When TiRu3Al5 (Imm2) (at a pressure of 2.5 GPa) is calculated with TASK, the N(E) within ~0.2 eV of E_F is 0.365 states/eV per atom.

When Lu2BiO2 (I4/mmm) is calculated with HSE06, the N(E) within ~0.2 eV of E_F is 0.092 states/eV per atom.